DFT results

C8H8Br4 (space group P21/c), at a pressure of 1 GPa | r²SCAN+D3(BJ) (remark: doubtful) | electron effective mass: 2.22 m₀
Na4SeO5 (space group I4) | r2SCAN | electron effective mass: 0.56 m₀
ordered ZnSe0.2Te0.8 (space group Cm) | r2SCAN | electron effective mass: 0.12 m₀
dry ice (carbon dioxide), at a pressure of 2 GPa | r²SCAN+D3(BJ) | electron effective mass: 0.73 m₀
ZrTiO4 (space group Pmmm), -2.4% uniaxial strain along [010] | LDA (remark: doubtful) | electron effective mass: 0.90 m₀
LiZrIrSi (space group F-43m) | r²SCAN-L | electron effective mass: 0.47 m₀
HfSnGe2O8 (space group C2/m) | revTPSS | electron effective mass: 0.28 m₀
LiTiRhGe (space group F-43m), keeping the LiHfRhGe lattice | TASK | electron effective mass: 0.72 m₀
MgTl2SiTeSe3 (space group Cm) | LDA | electron effective mass: 0.27 m₀
W2Mo2Se3Te5 (space group P3m1), -4.5% biaxial (0001) strain at constant perpendicular cell length | rSCAN | electron effective mass: 0.41 m₀
silver indium diselenide (space group P42/m), +1% strain applied along the [100] axis | LAK | electron effective mass: 0.42 m₀
HgPbSTe (space group R3m) | r2SCAN (remark: doubtful: the gap is so narrow that the bands may be inverted) | electron effective mass: 0.18 m₀